LAK on r²SCAN geometries predicts that a Zn atom (bonded to 4 O; 2.45 Å from the defect) at interstitial H (charge +1; as a hydroxyl; nearest metals Zn at 2.4 Å, In at 2.6 Å, Ga at 2.7 Å, In at 3.1 Å and In at 3.1 Å) in amorphous 3:1:1 indium-gallium-zinc oxide (remark: such values missed their lab check; a learned potential made the glass) has an electric quadrupole interaction constant C_Q(⁶⁷Zn) of -27.7 MHz.

HSE06 on r²SCAN geometries gives a Zn atom (neighbours O at 1.87, 1.88, 2.07 and 2.21 Å; nearest metal Zn at 2.88 Å; 2.3 Å from the defect) at an O vacancy (charge +2; the missing O was bonded to 1 Ga and 3 Zn; nearest metals Zn at 1.8 Å, Zn at 2.3 Å, Zn at 2.3 Å, Ga at 2.3 Å and Ga at 3.2 Å) in amorphous In-Ga-Zn oxide (In:Ga:Zn = 1:1:4) (remark: such values missed their lab check; a learned potential made the glass; includes a lasting rearrangement of the glass) an electric quadrupole interaction constant C_Q(⁶⁷Zn) of 34.0 MHz and a quadrupolar asymmetry parameter η_Q of 0.88.